First-principles data

## amorphous SiO2 with 4.1 OH per nm², reaction O-H* + (O)2MoCl3* → (O)3MoCl2* + HCl (later ligand exchange; following O-H* + MoCl5 → O-MoCl4* + HCl and then O-H* + O-MoCl4* → (O)2MoCl3* + HCl; the grafted Mo is bonded to two O of the surface), 1.45 nm² cell
HSE06-D3(BJ)//r2SCAN+rVV10 results
remark: not checked against measurements; one patch of a glass that a learned potential made
energy of reaction to the separated products: 1.05 eV
reaction energy to the adsorbed products, before desorption: 0.95 eV
energy of desorption of the gaseous product: 0.10 eV

## hydroxylated m-ZrO2(-111) surface (4.5 bridging OH/nm²), reaction O-H* + HfCp2Cl2 → O-Hf(C5H5)2Cl* + HCl (HfCp2Cl2 = dichlorobis(cyclopentadienyl)hafnium), 1.33 nm² cell
rev-vdW-DF2//r2SCAN+rVV10 results
remark: not checked against measurements
reaction energy from the separated reactants to the separated products: -0.52 eV

## glassy ZrSiO4, reaction Si-O + H2O → Si-OH + H-O of one molecule with one Si-O bond, at one 1.67 Å bond picked for a low transition state, with the attacked Si bonded to 4 O, and the leaving O to 1 Si and 2 Zr at angles of 98° and 105° to the bond
rev-vdW-DF2 on r2SCAN+rVV10 geometries results
remark: the same calculation in r2SCAN+rVV10 missed its lab check on reaction energies; a learned potential made the glass; the search is unsure in glasses with a metal
ΔrE relative to the infinitely separated molecule and glass, negative if exoergic: -0.41 eV

## the reaction Si3H8* → SiH3SiHSiH3* + H* on Si-terminated C49-TiSi2(021) (axes a < c < b)
rev-vdW-DF2 results
remark: not checked against measurements; an adsorbate has partly split
reaction energy for separately adsorbed reactants and products: -0.81 eV

## unmodified α-Al2O3(0001) surface, etch step *OH + *OH → *O + H2O(g) (H2O forming from OH and a neighbouring OH; once the site has reacted with 2 HCl), 1.37 nm² cell
rev-vdW-DF2//r2SCAN+rVV10 results
remark: not checked against measurements; other bonds change too; the initial surface may have a lower form
E_rxn to the separated products, best site found: 2.44 eV

## CHCHCHCHC(ads) → CHCCHCHC(ads) + H(ads) on Al-terminated θ-phase CuAl2(001)
r2SCAN+rVV10//rev-vdW-DF2 results
remark: not checked against measurements
reaction energy for separately adsorbed reactants and products: -0.13 eV

## clean (0001) surface of ruthenium, reaction HfCl4 → HfCl3* + Cl* at a full inhibitor layer of butylphosphonic acid (bound by BuPO3H2 → PC4H10O3* + ½ H2; 5.7 per nm²), less one molecule per cell,, 1.57 nm² cell
r2SCAN+rVV10 results
remark: not checked against measurements; the inhibitors move aside, over an unknown barrier; the reference layer relaxed to a lower form
E(adsorbed products) − E(separated reactants): -1.19 eV

## cyclo[C(CHCH)CHCHCHCH]_ad + O_ad → cyclo[C(CHC)CHCHCHCH]_ad + OH_ad on the (111) surface of Ir
r2SCAN+rVV10//rev-vdW-DF2 results
remark: not checked against measurements
reaction energy for separately adsorbed reactants and products: 0.32 eV